Calculated properties

SOGGA gives Ag2HgSiS2Te2 [Fmm2, No. 42] a formation energy of -0.2 eV per atom.

LDA predicts that AgCr4NiSe8 (silver chromium nickel selenide) [F-43m, No. 216] (remark: doubtful: it includes the strain energy of another functional's geometry) has a formation energy of -0.3 eV per atom.

r2SCAN+D3(BJ) gives MgCuZn2Se4 (magnesium copper zinc selenide) [I-42m, No. 121] (remark: doubtful: it includes the strain energy of another functional's geometry) a formation energy of -0.7 eV per atom.

r2SCAN+SOC gives Cu4SnSiS6 [Cm] a formation energy of -0.5 eV per atom.

r2SCAN gives GaSiO3 [P-31m] a formation energy of -2.3 eV per atom.

PBEsol predicts that intermetallic Sr3CaAg6In2 [Pm, No. 6] has a formation energy of -0.3 eV per atom.

BLYP predicts that SbFeO3 [Pm] (remark: not the ground state; doubtful: it includes the strain energy of another functional's geometry) has a formation energy of -1.2 eV per atom.

vdW-DF3-opt2 predicts that CsIF6 [R-3, No. 148] has a formation energy of -2.1 eV per atom.

r2SCAN+SOC gives Sn5S2Se3 [R-3m] (remark: doubtful: it includes the strain energy of another functional's geometry) a formation energy of -0.4 eV per atom.

PBEsol predicts that GdGaO3 [C2/m] has a formation energy of -2.6 eV per atom.

RPA@r2SCAN gives VWN2 (vanadium tungsten nitride) [Pmm2, No. 25] a formation energy of -0.7 eV per atom.

HSE06 predicts that CoRh3S8 [R-3m] (remark: doubtful: it includes the strain energy of another functional's geometry) has a formation energy of -0.3 eV per atom.

r2SCAN gives BaSb (barium antimonide) [P-6m2, No. 187] a formation energy of -1.2 eV per atom.

PBEsol gives intermetallic ScCuAg [I4mm, No. 107] a formation energy of -0.3 eV per atom.

r2SCAN+rVV10 gives NbFe4Au [F-43m] a formation energy of 0.0 eV per atom.

r2SCAN predicts that intermetallic Mg3RhCu2 [P4/mmm, No. 123] has a formation energy of -0.2 eV per atom.

r2SCAN predicts that intermetallic HfAgIn [P63/mmc, No. 194] has a formation energy of -0.1 eV per atom.

LDA predicts that Be2Mg2STe3 [P-4m2, No. 115] has a formation energy of -0.6 eV per atom.

PBEsol gives CaCdSi (calcium cadmium silicide) [P4/nmm, No. 129] a formation energy of -0.4 eV per atom.

rVV10 gives AuPSeS [P1, No. 1] a formation energy of -0.1 eV per atom.

PBEsol gives intermetallic SrMgAl [P4/nmm, No. 129] a formation energy of -0.1 eV per atom.

BEEF-vdW predicts that W2Al2S5O3 [P1] has a formation energy of -1.2 eV per atom.

optB88-vdW gives CaCl4 (calcium chloride) [P-1, No. 2] a formation energy of -1.7 eV per atom.

mBEEF predicts that TlScCdF6 (thallium scandium cadmium fluoride) [P312, No. 149] has a formation energy of -3.1 eV per atom.

WC predicts that ZrTi2InC (zirconium titanium indium carbide) [P4/mmm, No. 123] has a formation energy of -0.6 eV per atom.

r2SCAN gives LaIrAu [P-6m2] a formation energy of -0.5 eV per atom.

TM gives cotunnite-type ZrO2 [Pnma, No. 62] a formation energy of -3.5 eV per atom. As measured, ZrO2 (phase not stated) has a formation enthalpy of -1090 kJ/mol (298 K).

PET-OMat-S (machine-learned potential) predicts that TaTi5C6 (tantalum titanium carbide) [P-3m1, No. 164] has a formation energy of -0.9 eV per atom.

LDA gives Mo7Ge (molybdenum germanide) [Pm-3, No. 200] (remark: doubtful: it includes the strain energy of another functional's geometry) a formation energy of 0.0 eV per atom.

PET-OMat-S (machine-learned potential) gives intermetallic MnFe2Pt3 [P2/m, No. 10] (remark: not the ground state) a formation energy of -0.3 eV per atom.

PET-OMat-S (machine-learned potential) predicts that Y2Mn3NiGe4 [C222] has a formation energy of -0.5 eV per atom.

PBEsol gives Hf2TiC3 (hafnium titanium carbide) [I4/mmm, No. 139] a formation energy of -0.9 eV per atom.